Simulation summary

We ran DFT-r2SCAN on SnNbS2 (space group P-6m2) and found that its width of the clear window above the lowest plasmon is 0.00 eV, its width of the hyperbolic range of photon energy is 0.30 eV, its chroma C* is 7, its lightness L* is 70, its redness a* is 6 and its yellowness b* is -4.
We ran DFT-r2SCAN on SrPdP (space group P-6m2) and found that its width of the clear window above the lowest plasmon is 0.00 eV, its width of the hyperbolic range of photon energy is 0.52 eV, its chroma C* is 2, its lightness L* is 73, its redness a* is 0.00 and its yellowness b* is 1.
We ran r2SCAN+rVV10 on NaCaBe₂As₄ (space group P4mm) and found that its width of the clear window above the lowest plasmon is 0.00 eV, its width of the hyperbolic range of photon energy is 1.14 eV, its chroma C* is 35, its lightness L* is 79, its redness a* is -5 and its yellowness b* is 34.
When NaBe₂As₂ (space group Pnma) is calculated with r2SCAN+rVV10, the width of the clear window above the lowest plasmon is 0.00 eV, the width of the hyperbolic range of photon energy is 0.00 eV, the chroma C* is 30, the lightness L* is 62, the redness a* is 4 and the yellowness b* is 29.